PBE0-D3(BJ)/SMD//B3LYP-D4 run on aqueous cleavage of the Si-O bond of Si(CH3)2-O in the ring Si(CH3)2O(SiH2O)3 (a cluster model of a low-k organosilicate) by acid hydrolysis with H3O⁺, associative pathway, 3 additional explicit waters, etchant concentration 1 mol/L (remark: this method missed its lab check; a structure keeps a stray imaginary mode; probably too high, as the hydronium must stay beside the bond) finished: Gibbs energy of the intermediate relative to the separated reactants (adduct, 25 °C) = 103.7 kJ/mol
LC-ωPBE-D3(BJ)/SMD//B3LYP-D4 run on aqueous cleavage of the In-O bond of In(OH)2(H2O)-OZn(OH)(H2O)2 (a cluster model of an oxide of In, Ga, Zn or Sn, such as IGZO or ITO) by HF with H3O⁺, 3 extra explicit H2O, [preassociated etchant] = 1 M, via initial coordination of the entering group to the metal (remark: this method missed its lab check; includes the metal's uptake of water; the metal may hold too few waters; forms with a further bridge, which can be much lower, were left out) finished: Gibbs energy of the intermediate relative to the separated reactants (with the bond whole and a new group other than water on the metal, 25 °C) = -107.0 kJ/mol, Gibbs energy of the second transition state relative to the separated reactants (In-O breaks and H transfer, 25 °C) = -63.1 kJ/mol
DLPNO-CCSD(T)/CBS//B3LYP-D4 plus ωB97M-V/SMD solvation run on the aqueous cleavage of the Si-O bond of Si(OSiH3)2F-OSiH3 (a cluster model of SiO2) by F⁻, 3 further explicit waters, etchant at 1 mol/L, associative path (remark: this method missed its lab check) finished: Gibbs energy of the intermediate relative to the separated reactants (adduct, 25 °C) = 9.0 kJ/mol
ωB97M-V/C-PCM//B3LYP-D4 run on oxidation of the Ge-Sn bond in the GeSn cluster model Ge(OH)3-SnH3 by aqueous peracetic acid, 3 additional explicit water molecules, 1 M etchant, stepwise oxidation (remark: this method missed its lab check) finished: Gibbs energy of the intermediate relative to the separated reactants (adduct, 25 °C) = 30.0 kJ/mol, Gibbs energy of the second transition state relative to the separated reactants (Sn-O forms, Ge-Sn breaks, O-O breaks and 2 H transfers, 25 °C) = 88.4 kJ/mol